Calculated properties

Ag3F2 in I4/mmm
functional: hybrid DFT (HSE06)
average volume per atom: 17.9 Å³ per atom